Within r2SCAN+rVV10, InI2Br (P-1) is found to have a density of states effective mass of holes of 7.7 mₑ, an effective density of states in the valence band at 300 K of 5.4e+20 per cm³ and an energy offset between the first and second valence bands of 0.01 eV.